Calculated properties

r²SCAN + SOC run on orthorhombic Ca1 Cu1 La1 S2 Se1 (space group #63) finished: valence spin splitting = 0.00 meV, valence spin splitting coefficient α = 0.00 eV Å, conduction spin splitting = 0.00 meV, conduction spin splitting coefficient α = 0.00 eV Å
r²SCAN + SOC run on monoclinic Cl2 H3 Rb5 (space group #12) finished: valence spin splitting = 0.00 meV, valence spin splitting coefficient α = 0.00 eV Å, conduction spin splitting = 0.00 meV, conduction spin splitting coefficient α = 0.00 eV Å
r²SCAN + SOC run on monoclinic Ba2 O11 Sc1 V3 (space group #14) finished: valence spin splitting = 0.00 meV, valence spin splitting coefficient α = 0.00 eV Å, conduction spin splitting = 0.00 meV, conduction spin splitting coefficient α = 0.00 eV Å
r²SCAN + SOC run on rhombohedral F6 Hf1 Hg3 O2 (space group #166) finished: valence spin splitting = 0.00 meV, valence spin splitting coefficient α = 0.00 eV Å, conduction spin splitting = 0.00 meV, conduction spin splitting coefficient α = 0.00 eV Å